Simulation summary

With DFT-r2SCAN, we obtain for Mg3NiO4(1 0 0) surface (space group Pm-3m) an energy of adsorption of H2O at a metal or metalloid ion site of -0.64 eV, an energy of adsorption of NH3 at a metal or metalloid ion site of -0.64 eV and a relative energy of adsorption ΔE_ad(H2O) − ΔE_ad(NH3) at a surface metal or metalloid ion of 0.00 eV. Calculations on cubic spinel zinc gallate(1 0 0) surface with DFT-r2SCAN yield an energy of adsorption of H2O at a metal or metalloid ion site of -1.41 eV, an energy of adsorption of NH3 at a metal or metalloid ion site of -1.48 eV and a relative energy of adsorption ΔE_ad(H2O) − ΔE_ad(NH3) at a surface metal or metalloid ion of 0.07 eV. Calculations on Y3VO6(1 1 0) surface (space group Cmc21) (on: cation) with r2SCAN+U (remark: with the H2O split) yield an energy of adsorption of H2O at a metal or metalloid ion site of -1.61 eV and a relative energy of adsorption ΔE_ad(H2O) − ΔE_ad(NH3) at a surface metal or metalloid ion of -0.61 eV. With r2SCAN+U, we obtain for the (110) surface of MgFeCrO4 (space group Imma) an energy of adsorption of H2O at a metal or metalloid ion site of -0.54 eV, an energy of adsorption of CO at a metal or metalloid ion site of -0.24 eV and a relative energy of adsorption ΔE_ad(CO) − ΔE_ad(H2O) at a surface metal or metalloid ion of 0.30 eV. Calculations on the (10-10) surface of 2H-CuAlO2 (space group P63/mmc) with DFT-r2SCAN yield an energy of adsorption of H2O at a metal or metalloid ion site of -0.85 eV, an energy of adsorption of NH3 at a metal or metalloid ion site of -1.05 eV and a relative energy of adsorption ΔE_ad(H2O) − ΔE_ad(NH3) at a surface metal or metalloid ion of 0.19 eV. Calculations on Li3Al2CrO6(1 3 1) surface (space group C2/m) with DFT-r2SCAN yield an energy of adsorption of H2O at a metal or metalloid ion site of -0.88 eV, an energy of adsorption of CO at a metal or metalloid ion site of -0.73 eV and a relative energy of adsorption ΔE_ad(CO) − ΔE_ad(H2O) at a surface metal or metalloid ion of 0.15 eV. With r2SCAN+U, we obtain for the (0 0 1) surface plane of caesium manganate (Cs2MnO4) (space group Pnma) an energy of adsorption of H2O at a metal or metalloid ion site of -0.62 eV, an energy of adsorption of NH3 at a metal or metalloid ion site of -0.40 eV and a relative energy of adsorption ΔE_ad(H2O) − ΔE_ad(NH3) at a surface metal or metalloid ion of -0.22 eV. Calculations on the (11-22) surface of CrSnAsO6 (space group P312) (on: cation) with r2SCAN+U yield an energy of adsorption of H2O at a metal or metalloid ion site of -1.40 eV, an energy of adsorption of NH3 at a metal or metalloid ion site of -1.54 eV and a relative energy of adsorption ΔE_ad(H2O) − ΔE_ad(NH3) at a surface metal or metalloid ion of 0.14 eV. Calculations on the (0001) surface of ilmenite-type ZnGeO3 (space group R-3) with DFT-r2SCAN yield an energy of adsorption of H2O at a metal or metalloid ion site of -0.82 eV, an energy of adsorption of NH3 at a metal or metalloid ion site of -1.07 eV and a relative energy of adsorption ΔE_ad(H2O) − ΔE_ad(NH3) at a surface metal or metalloid ion of 0.25 eV. Calculations on Sr6GeO8(1 0 0) surface (space group Fm-3m) with DFT-r2SCAN (remark: with the H2O split) yield an energy of adsorption of H2O at a metal or metalloid ion site of -1.84 eV. With DFT-r2SCAN, we obtain for Ba2ZnGe2O7(1 0 1) surface (space group P-421m) (remark: with the H2O split) an energy of adsorption of H2O at a metal or metalloid ion site of -1.12 eV and a relative energy of adsorption ΔE_ad(H2O) − ΔE_ad(NH3) at a surface metal or metalloid ion of -0.03 eV. Calculations on the (01-12) surface of CaZr(BO3)2 (space group R-3) with DFT-r2SCAN yield an energy of adsorption of H2O at a metal or metalloid ion site of -0.90 eV, an energy of adsorption of NH3 at a metal or metalloid ion site of -0.92 eV and a relative energy of adsorption ΔE_ad(H2O) − ΔE_ad(NH3) at a surface metal or metalloid ion of 0.03 eV. Calculations on delafossite copper scandium oxide(01-12) surface (space group R-3m) with DFT-r2SCAN yield an energy of adsorption of H2O at a metal or metalloid ion site of -0.82 eV, an energy of adsorption of NH3 at a metal or metalloid ion site of -0.91 eV and a relative energy of adsorption ΔE_ad(H2O) − ΔE_ad(NH3) at a surface metal or metalloid ion of 0.09 eV. With DFT-r2SCAN, we obtain for Gd3AlO6(1 1 0) surface (space group Cmc21) (remark: with the H2O split) an energy of adsorption of H2O at a metal or metalloid ion site of -1.84 eV and a relative energy of adsorption ΔE_ad(H2O) − ΔE_ad(NH3) at a surface metal or metalloid ion of -0.88 eV. With DFT-r2SCAN, we obtain for Sr3Ir2O7(1 0 0) surface (space group P2/c) (remark: with the H2O split) an energy of adsorption of H2O at a metal or metalloid ion site of -1.30 eV and a relative energy of adsorption ΔE_ad(CO) − ΔE_ad(H2O) at a surface metal or metalloid ion of 0.98 eV. Calculations on zircon-type lutetium orthovanadate(1 0 0) surface with DFT-r2SCAN yield an energy of adsorption of H2O at a metal or metalloid ion site of -0.92 eV, an energy of adsorption of NH3 at a metal or metalloid ion site of -1.06 eV and a relative energy of adsorption ΔE_ad(H2O) − ΔE_ad(NH3) at a surface metal or metalloid ion of 0.14 eV.